Calculated properties

compound & case & theory & remark & result \\
\hline
clean β-Si3N4(10-10) surface & Cl atom (bonded to Si of the surface) of reacted SiH2Cl2 (split into ClH2Si (on N) and Cl (on Si)), adsorbate coverage of 0.76 per nm² & PBEsol ΔSCF on r2SCAN+rVV10 geometries & its lab check passed, but had no case like this; other products may be lower & Cl 2p3/2 binding energy (referenced to the vacuum level of the adsorbate-free surface, calibrated to one measured line) 205.37 eV \\
hydroxylated m-HfO2(-111) with terminal and bridging OH coverages of 2.3 and 2.3 nm⁻² & Cl atom (bonded to Ge; accepting an H bond from O; one of 3 alike) of intact adsorbed GeCl4, adsorbate coverage of 0.76 per nm² & PBEsol ΔSCF on r2SCAN+rVV10 geometries & its lab check passed, but had no case like this; at best metastable, as a reacted form is lower & Cl 2p3/2 binding energy (referenced to the vacuum level of the adsorbate-free surface, calibrated to one measured line) 203.58 eV \\
bare bixbyite In2O3(111) & Cl atom (in ClF; bonded to F, and to O of the surface) of reacted ClF3 (split into ClF2 (on In and O) and F (on In)), coverage 0.56 per nm² & HSE06 ΔSCF on r2SCAN+rVV10 geometries & its lab check passed, but had no case like this; other products may be lower; less sure, as electrons probably drifted into a level that the hole pulls down & Cl 2p3/2 binding energy (referenced to the vacuum level of the adsorbate-free surface, calibrated to one measured line) 209.57 eV \\
clean (111) surface of rhodium & Cl atom (in Cl2OW; bonded to W) of reacted WOCl4 (split into Cl2OW (on Rh) and 2 × Cl (on Rh)), adsorbate coverage of 1.01 per nm² & PBEsol ΔSCF on r2SCAN+rVV10 geometries & its lab check passed, but had no case like this; other products may be lower & binding energy of the Cl 2p3/2 photoemission line (zero at the Fermi level, calibrated using one measured line) 198.69 eV \\
Ir(111)-(2×2) with 0.25 ML of O in fcc sites & Cl atom (bonded to Mo; one of 2 alike) of intact adsorbed MoOCl4, adsorbate coverage of 0.98 per nm² & r2SCAN ΔSCF on r2SCAN+rVV10 geometries & its lab check passed, but had no case like this; at best metastable, as a reacted form is lower & binding energy of the Cl 2p3/2 photoemission line (zero at the Fermi level, calibrated using one measured line) 197.31 eV \\
hydroxylated m-ZrO2(-111) slab with 4.5 bridge-bonded OH per nm² of surface & Cl atom (bonded to Al) of intact adsorbed AlCl3, adsorbate coverage of 0.75 per nm² & HSE06 ΔSCF on r2SCAN+rVV10 geometries & its lab check passed, but had no case like this; a bond of the surface opens & Cl 2p3/2 binding energy (referenced to the vacuum level of the adsorbate-free surface, calibrated to one measured line) 202.66 eV \\
clean (110) surface of tantalum & Cl atom (in Cl3W; bonded to W, and to 3 Ta of the surface; one of 3 alike) of the adsorbed product of the step WCl4* → WCl3* + Cl* (earlier: WCl5 dissociates at its bond to Cl), adsorbate coverage of 0.81 per nm² & r2SCAN ΔSCF on r2SCAN+rVV10 geometries & its lab check passed, but had no case like this; the product may have lower forms & binding energy of the Cl 2p3/2 photoemission line (zero at the Fermi level, calibrated using one measured line) 200.13 eV \\
bare Mo(110) & Cl atom (bonded to 3 Mo of the surface) of reacted WOCl4 (split into Cl3OW (on Mo) and Cl (on Mo)), coverage 0.89 per nm² & r2SCAN ΔSCF on r2SCAN+rVV10 geometries & its lab check passed, but had no case like this; other products may be lower & binding energy of the Cl 2p3/2 photoemission line (zero at the Fermi level, calibrated using one measured line) 199.36 eV \\
bare C54-phase TiSi2(001) & Cl atom (in Cl2MoO; bonded to Mo, and to Ti of the surface; Cl-Mo 2.44 Å, Cl-surface Ti 2.58 Å) of reacted MoOCl4 (split into Cl2Mo (on Si and Ti), O (on Si and Ti) and 2 × Cl (on Ti)), adsorbate coverage of 0.64 per nm² & RPBE ΔSCF on r2SCAN+rVV10 geometries & its lab check passed, but had no case like this; the thin slab distorts; the surface is metastable, as it has a lower form; other products may be lower & binding energy of the Cl 2p3/2 photoemission line (zero at the Fermi level, calibrated using one measured line) 198.34 eV \\
adsorbate-free cubic-phase TaN(100) with structural distortion & Cl atom (bonded to Mo, and to Ta of the surface; Cl-Mo 2.56 Å, Cl-surface Ta 2.46 Å; one of 2 alike) of intact adsorbed MoOCl4, adsorbate coverage of 0.65 per nm² & r2SCAN ΔSCF on r2SCAN+rVV10 geometries & its lab check passed, but had no case like this; the thin slab distorts; the surface is metastable, as it has a lower form; partly dissociated, with a bond stretched by over 18%; the slab is probably too thin, so it may be 0.4 eV off; at best metastable, as a reacted form is lower & binding energy of the Cl 2p3/2 photoemission line (zero at the Fermi level, calibrated using one measured line) 198.90 eV \\
OH-terminated β-Ga2O3(010) with 5.8 terminal and 5.8 bridging hydroxyls per nm² & Cl atom (bonded to Ga of the surface; accepting 3 H bonds from O) of reacted SiMe3Cl (split into C3H9Si (on O) and Cl (on Ga)), adsorbate coverage of 0.73 per nm² & r2SCAN ΔSCF on r2SCAN+rVV10 geometries & its lab check passed, but had no case like this; other products may be lower & Cl 2p3/2 binding energy (referenced to the vacuum level of the adsorbate-free surface, calibrated to one measured line) 203.41 eV \\
hydroxylated hexagonal La2O3(0001) (10.0 OH/nm²) & Cl atom (bonded to La of the surface; accepting 4 H bonds from O) of reacted SiCl4 (split into Cl3Si (on O) and Cl (on La)), adsorbate coverage of 0.83 per nm² & HSE06 ΔSCF on r2SCAN+rVV10 geometries & its lab check passed, but had no case like this; one of several forms of this termination; the surface is metastable, as it has a lower form; other products may be lower; a little less sure, as it converged slowly & Cl 2p3/2 binding energy (referenced to the vacuum level of the adsorbate-free surface, calibrated to one measured line) 201.00 eV \\
α-cristobalite SiO2 (101) with silanol number α_OH = 4.9 nm⁻² (single silanols) & Cl atom (in C6H18ClGaSbSi2; bonded to Ga; accepting an H bond from O) of the adsorbed product of the step O-GaCl2* + Sb(SiMe3)3 → O-GaCl(Sb(SiMe3)2)* + SiMe3Cl (earlier: GaCl3 monomer binds at O-H and loses Cl as HCl), adsorbate coverage of 0.61 per nm² & r2SCAN ΔSCF on r2SCAN+rVV10 geometries & its lab check passed, but had no case like this; the product may have lower forms; less sure, as electrons probably drifted into a level that the hole pulls down & Cl 2p3/2 binding energy (referenced to the vacuum level of the adsorbate-free surface, calibrated to one measured line) 204.54 eV \\
bare NiAl(110) & Cl atom (bonded to W, and to Al of the surface; Cl-W 2.73 Å, Cl-surface Al 2.26 Å; one of 2 alike) of intact adsorbed WCl6, coverage 1.08 per nm² & RPBE ΔSCF on r2SCAN+rVV10 geometries & its lab check passed, but had no case like this; partly dissociated, with a bond stretched by over 18%; may be in another magnetic state; at best metastable, as a reacted form is lower & binding energy of the Cl 2p3/2 photoemission line (zero at the Fermi level, calibrated using one measured line) 198.29 eV \\
Si(100)-(2×1):Cl with Cl–Si–Si–Cl dimers & Cl atom (in AlCl2; bonded to Al; one of 2 alike) of reacted AlMeCl2 (split into AlCl3 (with Cl from the slab, with no bond to the surface) and CH3 (on Si)), adsorbate coverage of 0.85 per nm² & HSE06 ΔSCF on r2SCAN+rVV10 geometries & its lab check passed, but had no case like this; other products may be lower & Cl 2p3/2 binding energy (referenced to the vacuum level of the adsorbate-free surface, calibrated to one measured line) 204.96 eV \\
bare Al(111) & Cl atom (in Cl4W; bonded to W; one of 2 alike) of the adsorbed product of the step WCl5 → WCl4* + Cl*, coverage 0.91 per nm² & PBEsol ΔSCF on r2SCAN+rVV10 geometries & its lab check passed, but had no case like this; the product may have lower forms & binding energy of the Cl 2p3/2 photoemission line (zero at the Fermi level, calibrated using one measured line) 198.31 eV \\